compound	method	remark	result
film of Pd3Sn(100) on GaSb(100)	r2SCAN+rVV10	-	interfacial dipole shift 0.41 eV
BiTeBr/Sb2Te3 van der Waals heterostructure	r2SCAN+rVV10	unreliable, as it has next to no gap	dipole-induced potential step at the interface 0.096 eV
film of TeO2(110) on SrCl2(110)	r2SCAN+rVV10	-	interfacial dipole shift -0.86 eV
film of AgInSe2(101) on BiI3(01-12)	r2SCAN+rVV10	-	interfacial dipole shift 0.22 eV
Amm2 BaTiO3(010) on Cm AlGa3N4(010) [wurtzite (11-20)]	r2SCAN+rVV10	-	interfacial dipole shift -1.54 eV
film of cubic GeTe(110) on LaInO3(001)	r2SCAN+rVV10	-	interfacial dipole shift 0.89 eV
film of cubic GeTe(110) on CaZrO3(001)	r2SCAN+rVV10	-	interfacial dipole shift 1.37 eV
film of BAs(111)B on InSiTe3(0001)	r2SCAN+rVV10	-	interfacial dipole shift 0.43 eV
I41/a NbO2(100) on Fm-3m PbSe(110)	r2SCAN+rVV10	-	interfacial dipole shift -0.03 eV
film of Sc2Si2O7(010) on Sb2TeSe2(0001)	r2SCAN+rVV10	-	interfacial dipole shift 0.13 eV
SnSe2/BiTeI van der Waals heterostructure	r2SCAN+rVV10	-	dipole-induced potential step at the interface 0.04 eV
film of HoAs(100) on B4C(010)	r2SCAN+rVV10	-	interfacial dipole shift -1.12 eV
SbI3 on Bi2Te2S	r2SCAN+rVV10	-	dipole-induced potential step at the interface -0.028 eV
film of ThN(111) on trigonal SiO2(10-10)	r2SCAN+rVV10	-	interfacial dipole shift 0.26 eV
film of B4C(010) on Ca2AsI(10-14)	r2SCAN+rVV10	-	interfacial dipole shift 1.60 eV
film of TaN(11-20) [P-62m] on cubic GeTe(100)	r2SCAN+rVV10	-	interfacial dipole shift 0.43 eV
film of Ti2GaN(0001) on HfO2(010) [Pbca]	r2SCAN+rVV10	-	interfacial dipole shift 0.69 eV
SnS2/BiTeI van der Waals heterostructure	r2SCAN+rVV10	-	dipole-induced potential step at the interface 0.037 eV
P-3m1 CaCd2As2(0001) on Pnma MgB4(100)	r2SCAN+rVV10	-	interfacial dipole shift 0.26 eV
film of Cu2HgGeS4(001) on BaMg2As2(0001)	r2SCAN+rVV10	-	interfacial dipole shift 0.65 eV
Fd-3m C(111) on Pnma MgB4(100)	r2SCAN+rVV10	-	interfacial dipole shift 1.78 eV
film of cubic C(100) on ZrOS(100)	r2SCAN+rVV10	-	interfacial dipole shift 0.73 eV
Pm-3m TbMg(110) on Pnma BaCu2Se2(001)	r2SCAN+rVV10	-	interfacial dipole shift -0.55 eV
film of TaP(001) on Sb2Se3(100)	r2SCAN+rVV10	-	interfacial dipole shift -0.49 eV
I41md NbP(001) on P-4m2 AlGaAs2(100) [zincblende (110)]	r2SCAN+rVV10	-	interfacial dipole shift -0.17 eV
film of GaAs(100) on AlInP2(001) [zincblende (100)], lattice match 4	r2SCAN+rVV10	-	potential step due to the interface dipole -0.15 eV
film of ZnSnP2(110) on SiGe(110)	r2SCAN+rVV10	-	potential step due to the interface dipole -0.10 eV
Immm Ti3B4(001) on P41212 SiO2(001)	r2SCAN+rVV10	-	interfacial dipole shift -0.95 eV
antimonene/HgI2 van der Waals heterostructure	r2SCAN+rVV10	-	dipole-induced potential step at the interface -0.079 eV
film of BaSrTi2O6(100) [perovskite (110)] on PtO2(100)	r2SCAN+rVV10	-	interfacial dipole shift -2.15 eV
Im-3m Ta(100) on P3221 SiO2(01-11)	r2SCAN+rVV10	-	interfacial dipole shift -0.06 eV
Fm-3m NbN(100) on I23 Bi12GeO20(100)	r2SCAN+rVV10	-	interfacial dipole shift -0.08 eV